Calculated properties

At the r2SCAN level, Cd₂Mg₂Se₃Te in P3m1 shows a lowest optical phonon at the zone centre (negative if imaginary) of 29.41 cm⁻¹.

According to PET-OMat-S (machine-learned potential), intermetallic Cu₂AuIn₂ in P3m1 has a lowest optical phonon at the zone centre (negative if imaginary) of 51.40 cm⁻¹.

At the RPBE level, SrAuAs in P63/mmc (+3% biaxial strain in the (10-10) plane) (remark: doubtful: the k-mesh, or the interpolation on it, may be too coarse) shows a lowest optical phonon at the zone centre (negative if imaginary) of 37.46 cm⁻¹.

At the r²SCAN+D3(BJ) level, beta-GaSe shows a lowest optical phonon at the zone centre (negative if imaginary) of 18.68 cm⁻¹.

At the Stillinger-Weber (force field) level, Zn₃HgSeSTe₂ in Cm shows a lowest optical phonon at the zone centre (negative if imaginary) of 77.27 cm⁻¹.

According to PBEsol, GaInPSb in P3m1 (at a pressure of 1.5 GPa) has a lowest optical phonon at the zone centre (negative if imaginary) of 36.92 cm⁻¹.

According to PBE, InAlPSb in P3m1 has a lowest optical phonon at the zone centre (negative if imaginary) of 46.05 cm⁻¹.

According to PET-OMat-S (machine-learned potential), Mg₃HgS₂Te₂ in P3m1 has a lowest optical phonon at the zone centre (negative if imaginary) of 15.33 cm⁻¹.

According to PBE+D3(BJ), 1T-SnS₂ (+3% (0001) biaxial strain, out-of-plane dimension fixed) has a lowest optical phonon at the zone centre (negative if imaginary) of 186.9 cm⁻¹.

According to PET-MAD-S 1.6+D3(BJ) (machine-learned potential), GaLiAsCl in I2₁2₁2₁ (biaxial ε∥ = +2%, (010) plane) has a lowest optical phonon at the zone centre (negative if imaginary) of 66.54 cm⁻¹.

At the PBE+D3(BJ) level, Mo2Se3Te in P3m1 (+0.75% uniaxial strain along [0001]) shows a lowest optical phonon at the zone centre (negative if imaginary) of 29.55 cm⁻¹.

At the PBE level, Ge₅C in P6̄2m shows a lowest optical phonon at the zone centre (negative if imaginary) of 60.18 cm⁻¹.